DFT results

[r²SCAN+D4] AsP (space group P-3m1): volume = 23.4 Å³ per atom
[hybrid DFT (HSE06)] CsKPH (space group P3m1) (remark: without LO-TO splitting): top optical phonon = 2198 cm⁻¹
[hybrid DFT (HSE06)] GaAlP2 (space group R3m): volume = 20.4 Å³ per atom
[DFT (r2SCAN)] LuSeF (space group P4/nmm, #129): volume = 16.8 Å³ per atom
[DFT (LDA)] perovskite Ti₃AlC: volume = 13.9 Å³ per atom
[SevenNet-0 (machine-learned potential)] FePtNi₂ (space group P4/mmm, #123): energy of formation = -0.06 eV per atom
[SevenNet-l3i5 (machine-learned potential)] Fe₂Si (space group P3̄m1, #164), +1% biaxial strain in (0001), no Poisson relaxation: lowest optical phonon at the zone centre (negative if imaginary) = 143.4 cm⁻¹
[DFT (r2SCAN)] Cr₃Mo₂WB₆ (space group C2, #5): density of states within about 0.4 eV of the Fermi level = 0.535 states/eV per atom
[HISS] Ti₅W (space group P4/mmm, #123): computed band gap = 0.00 eV
[DFT-PBEsol] Ni₅In (space group Cmmm, #65): net moment = 0.22 μB per atom
[DFT (r2SCAN)] AlInGa₄P₂Sb₄ (space group Cm, #8): density = 4.969 g/cm³, mean distance to the nearest neighbour = 2.524 Å, lattice constant a = 22.12 Å, lattice constant b = 4.232 Å, lattice constant c = 7.340 Å, β of the conventional cell = 109.4 °
[PET-OMAD-S (machine-learned potential)] YAuSe₂ (space group C2/m, #12): volume = 29.3 Å³ per atom
[hybrid DFT (HSE06)] InGa₃P₂Sb₂ (space group C2, #5): mean electron mass = 0.08 electron masses
[DFT (r2SCAN)] Ca₅As₅P₃ (space group Cm, #8): mean electron mass = 0.46 electron masses
[DFT-PBEsol] NaInS2 (space group P3m1): computed band gap = 1.76 eV [experiment: NaInS2 (R-3m): band gap 2.3 eV]
[hybrid DFT (HSE06)] SrAl₂Te₄ (space group P4/nbm, #125): computed band gap = 2.18 eV